Cr2O5 (Cmcm); HSE06; calculated least direct gap 3.18 eV